Computed values

Formula & Case & Theory & Remark & Result \\
\hline
the gas-phase protolysis PtF6 + HBr → PtBrF5 + HF & - & transition-state theory with Eckart tunneling on ωB97M-V//ωB97X-D3(BJ) & this method missed its lab check on rates; in ωB97M-V at 300 °C it's limited by collisions, so only an upper bound; overstated, as the saddle lies below the reactants; strong spin-orbit coupling is left out & log10 of the high-pressure-limit rate constant (cm³ molecule⁻¹ s⁻¹) at 100 °C -9.6; log10 of the high-pressure-limit rate constant (cm³ molecule⁻¹ s⁻¹) at 200 °C -9.5; log10 of the high-pressure-limit rate constant (cm³ molecule⁻¹ s⁻¹) at 300 °C -9.5; log10 of the high-pressure-limit rate constant (cm³ molecule⁻¹ s⁻¹) at 400 °C -9.4 \\
dissociation step [Ca(H3SiO4)(H2O)6]⁺ = [Ca(H2SiO4)(H2O)6] + H⁺ (aqueous) & ligand, in any protonation state: silicate & r²SCAN-D4/SMD//B3LYP-D4 with 12 explicit outer waters & the same calculation in ωB97M-V/SMD missed its lab check; the method's mean absolute error on like measurements is 2.6 log units & acid dissociation constant (pKa) at 25 °C 9.3 \\